compound & symmetry & theory & formation energy from the elements [eV atom⁻¹] \\
\hline
KBaAs & P4/nmm & PBE & -0.7 \\
Ba$_{2}$Mn$_{3}$As$_{2}$O$_{2}$ & I4/mmm & r²SCAN & -1.6 \\
Tl$_{3}$B$_{2}$Cl$_{9}$ & P$\bar{1}$ & r2SCAN+rVV10 & -1.2 \\
orthorhombic molybdenum nickel boride & - & r²SCAN & -0.5 \\